First-principles data

An O atom (bonded to 3 In; 2.93 Å from the defect) at interstitial H (charge +1; as a hydroxyl; nearest metals In at 2.5 Å, In at 2.5 Å, In at 2.7 Å, In at 2.8 Å and In at 2.9 Å) in amorphous In2O3 was studied in LAK on r2SCAN geometries (remark: such values missed their lab check; a learned potential made the glass), where its C_Q (e²qQ/h) of ¹⁷O equals 4.60 MHz.
The reaction Mo(CO)6 → Mo(CO)5* + CO at a full inhibitor layer of acetylacetone (enol) (bound by Hacac + OH* → C5H7O2* + H2O; 3.6 per nm²) on amorphous Al2O3 with 7.2 OH per nm² (1.11 nm² cell) was studied in ωB97M-V//r2SCAN+rVV10 (remark: not checked against measurements; a surface atom is drawn up, over an unknown barrier; one patch of a glass that a learned potential made; the slab has a lower form), where its energy change of reaction from isolated reactants to adsorbed products equals 1.07 eV and its ΔE_r for non-interacting reactants going to non-interacting products equals 1.08 eV.
adsorbed HF on an unsupported MoS2 monolayer (molecularly adsorbed at 0.72 per nm²) was studied in ωB97M-V//r2SCAN+rVV10 (remark: not checked against measurements), where its electronic adsorption energy ΔE_ads, exothermic negative equals -0.13 eV.
Within ωB97M-V//r2SCAN+rVV10, the reaction [C2H3O2]* + Ti(NMe2)4 → NMe2* + [C2H3O2]Ti(NMe2)3 (Ti(NMe2)4 = tetrakis(dimethylamido)titanium) at a full inhibitor layer of acetic acid (bound by AcOH + OH* → C2H3O2* + H2O; 3.4 per nm²) on amorphous SiO2 with 4.1×10¹⁴ OH/cm² (simulation cell cross-section 1.45 nm²) (remark: not checked against measurements; from a constrained structure, not a true saddle; one patch of a glass that a learned potential made; the slab has a lower form) is found to have a transition-state energy relative to the separated reactants of -0.16 eV and an activation energy from the adsorbed state of 0.66 eV.
Within r2SCAN + Boltzmann transport with a constant mean free path, SrCa2In2Ge in Cmcm (r2SCAN structure, axes a < b < c) (remark: this method missed its lab check; so anisotropic that a polycrystal's value can lie far from the mean) is found to have an initial slope dρ_H/dB of the ordinary Hall resistivity for B ∥ a at 295 K (negative if electron-like) of 52.4 ×10⁻¹⁰ m³/C, an ordinary low-field Hall coefficient R_H for B ∥ b at 295 K (negative for electrons) of -3.24 ×10⁻¹⁰ m³/C, a low-field ordinary Hall coefficient R_H at 295 K for B ∥ c of -6.76 ×10⁻¹⁰ m³/C and an orientationally averaged weak-field ordinary Hall coefficient at 295 K of 14.1 ×10⁻¹⁰ m³/C.
Within CCSD(T)//ωB97X-D3(BJ), the reaction H2SO4(g) + e⁻ → SO2(OH)⁺(g) + OH⁻(g) + e⁻ (parent molecule: sulfuric acid) (remark: not checked against measurements) is found to have a 0 K thermochemical limit for the reaction of 11.62 eV.
the B20 CoSi(001) / 4 atomic planes of hcp Ru(0001) / B20 CoSi(001) junction (listed from the bottom up, matched at 5:15:5 surface cells, strained by up to 1.7%, each crystal's close-packed rows turned from the last one's by 3° then 3°) was studied in LDA + Landauer transport (remark: the same calculation in r2SCAN missed its lab check on sharp joins of pure metals; an idealized interface; sensitive to the cell, as the crystal has few channels; its magnetic state is unsure), where its spin-up specific resistance equals 58.3 fΩ m² and its spin-down specific resistance equals 58.2 fΩ m².
Ir on In's site in zinc-blende InP in F-43m (net spin 2 μB at charge 0 and 3 μB at charge -1) was studied in DD-r2SCAN (remark: the spin is unsure; such values missed their lab check), where its vertical photoluminescence energy for electron capture at charge 0 equals 0.26 eV, its optical ionization energy (vertical) for electron detrapping from charge -1 equals 0.59 eV, its vertical optical emission energy, defect to valence band, charge -1 before capture equals 0.89 eV and its vertical optical ionization energy, hole to the valence band, initial charge state 0 equals 1.22 eV.
Within transition-state theory on PBEsol with r2SCAN+rVV10's prefactor, a single W adatom on the W(100) surface (remark: the same calculation in r2SCAN+rVV10 missed its lab check on barriers; probably depends on the cell's size) is found to have a hopping rate per path in the easiest direction at 25 °C of 9.3e-21 s⁻¹, a hopping rate per path in the easiest direction at 100 °C of 3.1e-14 s⁻¹, a hopping rate per path in the easiest direction at 250 °C of 8.4e-07 s⁻¹ and a hopping rate per path in the easiest direction at 400 °C of 0.011 s⁻¹.
Within TASK on r2SCAN+rVV10 geometries, 2H-WS2 (space group P63/mmc) with P replacing 2.08% of the S atoms (7.7×10²⁰ cm⁻³) (bulk layered structure, periodically repeated neutral impurities, r2SCAN+rVV10 lattice of the pure host, spin-orbit coupling not included) (remark: not checked against measurements) is found to have a hole–dopant scattering potential (rms matrix element × cell volume) for states 0.66 Å⁻¹ apart and 0.67 eV from the band edge of 110 eV Å³.
ZnO in P63mc (wurtzite structure, in shear on (0001) along [1-100], other stresses relaxed) was studied in r2SCAN meta-GGA (remark: on a k-mesh that may miss the band edges), where its calculated E_g at 17.5% strain in shear equals 1.08 eV, its calculated E_g at 21% strain in shear equals 1.06 eV, its calculated E_g at 24.5% strain in shear equals 1.05 eV, its calculated E_g at 28% strain in shear equals 1.04 eV, its calculated E_g at 31.5% strain in shear equals 1.04 eV and its calculated E_g at 35% strain in shear equals 1.06 eV.
The reaction Ag* + Cl* + HNMe2(g) → Ag(NMe2)* + HCl(g) at a top Ag atom (originally bonded to 4 Cl) on AgCl (100) (1.81 nm^2 surface supercell) was studied in HSE06-D3(BJ)//r2SCAN+rVV10 (remark: not checked against measurements; includes a rearrangement of the surface; the whole slab distorted, so it may not be the real surface), where its reaction energy of the ligand uptake step equals 1.65 eV.
Within RPBE//rev-vdW-DF2, decomposition of adsorbed Al(C2H5)2 to adsorbed Al(C2H5) and adsorbed C2H5 on Al/Sc-terminated Al3Sc(111) is found to have an activation energy (E_a) relative to the adsorbed reactant state of 0.93 eV.
The aluminum–niobium complex (AlSn–NbSn) in rutile tin dioxide (charge 0, atom: O with 1 Nb at 1.93 Å, 1 Al at 2.09 Å and 1 Sn at 2.11 Å, 1.9 Å from the defect) was studied in PBEsol ΔSCF on r2SCAN geometries (remark: such values missed their lab check), where its O 1s core-level binding energy shift from the defect-free crystal equals 0.02 eV.
An H atom (of a hydroxyl; nearest O at 0.975 and 1.99 Å; its O has Zn at 2.11 Å (which has 4 O), In at 2.24 Å (5 O), Zn at 2.25 Å (4 O)) at interstitial H (charge +1; as a hydroxyl; nearest metals Zn at 2.4 Å, Zn at 2.4 Å, Ga at 2.7 Å, In at 2.9 Å and Zn at 3.4 Å) in amorphous InGaZnO4 of low density (4.75 g/cm³) was studied in HSE06 on r2SCAN geometries (remark: such values missed their lab check, which had only other elements; a learned potential made the glass), where its ²H quadrupole coupling constant C_Q equals 0.272 MHz and its η_Q equals 0.05.
Within HSE06 hybrid DFT, a silicon-site vacancy (VSi) in zircon-type hafnium silicate (charge -1, spin 1/2, about C1 symmetry, nucleus: O with 1 O at 1.31 Å, part of the defect and with the most spin) is found to have a local p-channel spin population (PAW-sphere projection) of 0.570 electrons.
NH3-covered Ir(211) (cell cross-section 1.09 nm^2) was studied in harmonic free energies on optB88-vdW//rev-vdW-DF2 (remark: rough, and ignores reactions), where its equilibrium coverage at 200 °C and 10 Pa NH3 equals 0.9 per nm², its equilibrium coverage at 300 °C and 10 Pa NH3 equals 0.9 per nm² and its equilibrium coverage at 400 °C and 10 Pa NH3 equals 0.0 per nm².
an O vacancy near the interface of Si2N2O on Si(001) (0.1 Å into the Si from interface 2, at a site bonded to 2 Si) was studied in HISS (remark: one site in one model; shallow levels aren't counted), where its charge state stable for all Fermi levels in the Si band gap equals 0.00 e.
The silicon–oxygen complex (Si_Hf–O_i) in m-hafnium oxide (charge 0, on the O site with 4 Hf at 2.14 to 2.25 Å, atom: O with 3 Hf at 2.03 to 2.07 Å and 1 O at 2.28 Å, 2.3 Å from the defect) was studied in r2SCAN meta-GGA, where its net Bader charge on O in the ground state equals -1.26 e and its defect-induced change in the Bader charge on oxygen equals 0.09 e.
An O atom (bonded to 1 In, 1 Ga and 1 Zn; 3.69 Å from the defect) at interstitial H (charge -1; as a hydroxyl; nearest metals Zn at 2.2 Å, Ga at 2.5 Å, Ga at 2.7 Å, In at 2.8 Å and Ga at 3.0 Å) in non-crystalline In–Ga–Zn oxide with [In]:[Ga]:[Zn] = 1:3:2 was studied in r2SCAN meta-GGA (remark: not checked against measurements; a learned potential made the glass; it may ionize in a larger cell; metals trap two of the electrons, and in HSE06 such forms are almost never as stable as charge +1; includes a lasting rearrangement of the glass; without the cell's charged background, about 0.2 eV higher per unit of positive charge; with the core hole its sign may differ), where its initial-state O 1s core-level binding energy shift relative to the O average in the defect-free film equals -0.72 eV and its initial-state chemical shift of the O 1s XPS binding energy from the same atom's defect-free value equals -0.08 eV.
Within scalar-relativistic Hartree-Fock, an isolated system of one neutral phosphorus atom and one neutral rhenium atom (zero of energy at infinitely separated atoms, lowest electronic state obtained) (remark: not checked against measurements) is found to have an interaction energy at a separation of 0.6 Å of 868.1 eV, an interaction energy at a separation of 0.7 Å of 515.3 eV and an interaction energy at a separation of 0.8 Å of 319.6 eV.
Within HSE06-D3(BJ)//r2SCAN+rVV10, the reaction N-H* + Mo(NtBu)2(NMe2)2 → N-Mo(NtBu)2(NMe2)* + HNMe2 (Mo(NtBu)2(NMe2)2 = bis(tert-butylimido)bis(dimethylamido)molybdenum) on AlN(0001) with θ(NH2) = 0.75 and θ(NH3) = 0.25 per top-layer Al atom (simulation cell cross-section 1.00 nm²) (remark: r2SCAN+rVV10 missed its lab check on barriers; a lower path may exist; crowded by its periodic images; the polar slab has an unscreened field) is found to have an activation energy from the adsorbed state of 1.30 eV.
Within LC-ωPBE-D3(BJ)/SMD//B3LYP-D4, the aqueous cleavage of the Si-Si bond of Si(OSiH3)(SiH3)(OH)-SiH3 (a cluster model of silicon with oxygen) by F⁻ (microsolvated by 3 extra waters, 1 mol/L etchant, associative route) (remark: this method missed its lab check; the change with temperature is unreliable) is found to have a log10 of the Eyring rate constant per bond (s⁻¹) at 80 °C and 1 M etchant of 1.7.
Within r2SCAN-D4//ωB97X-D3(BJ), the splitting of a free CoFCl2 molecule into neutral CoFCl and Cl fragments (remark: not checked against measurements) is found to have an energy required to break the bond at T = 0 K of 2.76 eV.